Calculated properties

(101)-oriented alpha-cristobalite SiO2 with 4.9 Q3 Si-OH surface sites per nm², band of the O-H stretch of OH bonded to Si (one mode per cell) at the reacting site after the step O-H* + SiH3(NiPr2) → O-SiH3* + HNiPr2, 1.6 nm² surface cell by rev-vdW-DF2 (remark: the product may have lower forms) → mean length of the stretching bonds 0.973 Å